DFT results

r²SCAN run on ordered Ba₀.₅Sr₀.₅NbO₃ [No. 123] finished: CIE 1976 lightness (L*) = 60, CIELAB a* = 58, colour coordinate b* = 57, minimum ħω_p over polarizations = 4.65 eV, plasmonic quality factor −ε1/ε2 at 633 nm = 4.41, average interband ε2 from 800 to 2500 nm = 0.4